Computed values

Crystal & Symmetry & Method & Heat of formation [eV per atom] \\
\hline
cobalt boride (CoB) & Pnma & RPBE & -0.36 \\